First-principles data

Compound	Case	Functional	Remark	Result
cleavage of the Si-N bond in Si(NHSiH3)2(OH)-NHSiH3 (a Si3N4 model cluster) by aqueous F⁻	3 additional explicit water molecules, 1 M etchant, associative mechanism	PBE0-D3(BJ)/SMD//B3LYP-D4	this method missed its lab check	ΔG_RC relative to isolated reactants (T = 25 °C) 21.5 kJ/mol; ΔG‡(TS1) vs. separated reactants (Si–F formation, 25 °C) 53.4 kJ/mol; relative Gibbs energy of intermediate 1 (adduct, 25 °C, separated reactants = 0) 36.1 kJ/mol; Gibbs free energy of the second intermediate (adduct) relative to the separated reactants at 25 °C 69.1 kJ/mol; relative free energy of the product complex (PC) at 25 °C, with the sum of the isolated reactants set to zero 6.9 kJ/mol
HF-induced splitting of Ge(SiH3)3-SiH3 (SiGe model cluster) at its Ge–Si bond under aqueous conditions	reactants plus 3 explicit H2O, etchant conc. 1 M, direct non-adduct route	LC-ωPBE-D3(BJ)/SMD//B3LYP-D4	this method missed its lab check	ΔG_RC relative to isolated reactants (T = 25 °C) 31.4 kJ/mol; ΔG‡ relative to separated reactants (Ge–F forming, Ge–Si breaking, 4 H transfers, 25 °C) 213.2 kJ/mol; relative free energy of the product complex (PC) at 25 °C, with the sum of the isolated reactants set to zero 47.6 kJ/mol
water attack on the SiN_x model cluster Si(NH2)3-NHSiF3 in the aqueous phase with rupture of the Si–N bond	extra explicit H2O: 3, medium: pure water, mechanism: associative	PBE0-D3(BJ)/SMD//B3LYP-D4	this method missed its lab check	ΔG_RC relative to isolated reactants (T = 25 °C) 7.7 kJ/mol; ΔG‡(TS1) vs. separated reactants (Si–O formation, 25 °C) 78.1 kJ/mol; relative Gibbs energy of intermediate 1 (adduct, 25 °C, separated reactants = 0) 71.7 kJ/mol; Gibbs free energy of the second intermediate (adduct) relative to the separated reactants at 25 °C 6.4 kJ/mol; relative Gibbs energy of TS3 (Si-N scission, 25 °C, separated reactants = 0) 70.0 kJ/mol; relative free energy of the product complex (PC) at 25 °C, with the sum of the isolated reactants set to zero -43.6 kJ/mol
the aqueous cleavage of the Ge-Ge bond of GeH2(OH)-GeH3 (a cluster model of germanium) by water	3 further explicit waters, in pure water, direct path with no adduct	ωB97M-V/SMD//B3LYP-D4	this method missed its lab check	ΔG_RC relative to isolated reactants (T = 25 °C) 17.3 kJ/mol; Gibbs free energy of TS1 (Ge–O formation, Ge–Ge cleavage and H transfer) relative to the separated reactants at 25 °C 146.6 kJ/mol; ΔG(INT) relative to isolated reactants (bond cleaved, new group on central atom, T = 25 °C) 133.9 kJ/mol; relative free energy of the product complex (PC) at 25 °C, with the sum of the isolated reactants set to zero 9.5 kJ/mol